First-principles data

LDA gives a (100)-oriented surface of MoWSi4 (Cmmm, orthorhombic) (4.5 Å slab) (remark: doubtful: it includes the strain energy of another functional's geometry) a specific surface energy of 2.51 J/m².
PBEsol predicts that Y2AlInN4 (Pmm2) has a mean bond length at the Al site for 6-fold coordination of 2.241 angstrom.
PBE+D3(BJ) gives Sb6SSe2Te6 (Cm, monoclinic) (remark: doubtful: the gap is so narrow that the bands may be inverted) a conduction-band effective mass of 0.19 m0.
PBEsol predicts that the (010) surface of Li4Cl3Br (C2/m) (5.5 Å film) has an E_vac − E_CBM of 1.80 eV.
PBE+D3(BJ) predicts that an atomically thin sheet of tantalum ditelluride (P6_3/mmc, hexagonal) (4 monolayers) (remark: doubtful) has a workfunction of 5.00 eV.
revPBE gives a (010)-oriented surface of TiIrO4 (Cmmm, orthorhombic) (6.5 Å slab) a workfunction of 5.95 eV.
PET-OMat-S (machine-learned potential) gives germanium on the arsenic site in silver(I) arsenate (P-43n, cubic) (site fraction 1/4) an energy of substitution of -0.27 eV.
PET-OMat-S (machine-learned potential) gives a (100)-oriented surface of HfZrSe4 (I-4m2, tetragonal) (5.3 Å slab) a specific surface energy of 0.13 J/m².